Computed values

Calculations on a single Mn adatom on Pd(100) with DFT-PBEsol yield a nearest Pd neighbor distance at the minimum-energy binding site of 2.47 Å, a vertical adatom height in the most favourable adsorption site, referenced to the clean surface's outermost atom of 1.51 Å, a Bader charge at the most stable site of 0.71 e and an adatom spin moment magnitude (Hirshfeld) at the preferred adsorption site of 4.28 μ_B.